unpassivated (010)-oriented NiSi (Pnma axes, with b the smallest lattice constant), full inhibitor layer of aniline (bound by aniline → C6H6N* + H*), 1.13 nm² supercell, coverage of 2.7 molecules/nm²
functional: r2SCAN+rVV10
remark: the slab has a lower form
average N-Ni distance in the surface bonds: 2.07 Å
average C-Si distance in the surface bonds: 1.92 Å
Bader charge of the largest adsorbed moiety of a molecule, averaged over the molecules: -0.70 e
inhibitor-induced change in the dipole moment of the cell, relative to the uninhibited surface, positive if its positive end points away from the surface: 1.11 e Å